{"compound": "Sn2SeSO8", "system": "ultrathin sheet", "method": "DFT (PBE)", "remark": "doubtful: it includes the strain energy of another functional's geometry", "mixing enthalpy ΔH_mix with respect to SnSO4 and SnSeO4 in the same 2D structure [meV per atom]": 1.375}